Calculations on the mean spectrum of 32 random O atoms in a-InGaZnO4 model prepared by cooling at 3 K/ps (pristine, broadened by 1 eV, energies aligned to the experimental peak of ZnO) with r2SCAN with half a core hole (remark: not checked against measurements; a learned potential made the glass) yield an absorption cross-section at the only O K-edge peak of 0.97 Mb.